When N_O in polar orthorhombic HfO₂ [No. 29] (charge +2, spin 1/2, on the O site with 3 Hf at a mean 2.10 Å, about C1 symmetry, nucleus: Hf with 7 O at 2.08 to 2.28 Å, 3.08 Å from the atom with the most spin) is calculated with DD-PBE0 on HSE06 geometries (remark: the electron may be partly the host's own; the isotropic part lacks core polarization), the isotropic hyperfine coupling constant of ¹⁷⁷Hf is 22.0 MHz and the axial part (A∥ − A_iso)/2 of the ¹⁷⁷Hf hyperfine tensor is 2.49 MHz.